{"formula": "elemental silicon", "sg": "No. 227", "case": "interstitial Ga at the perfect screw dislocation, Burgers vector 1/2⟨110⟩, line along ⟨110⟩, core structure: glide set, reconstructed with a double period, one defect per 15.4 Å of line", "xc": "r2SCAN", "distance from Ga to its nearest atom (at the core, charge 0) [Å]": 2.35, "Löwdin charge of Ga (at the core, charge 0) [e]": 0.00, "Hirshfeld moment of Ga (at the core, charge 0) [μB]": 0.04, "distance of its best site from the core's centre (charge 0) [Å]": 0.6, "excess Voronoi volume of its best site in the clean core (charge 0) [%]": 4.7}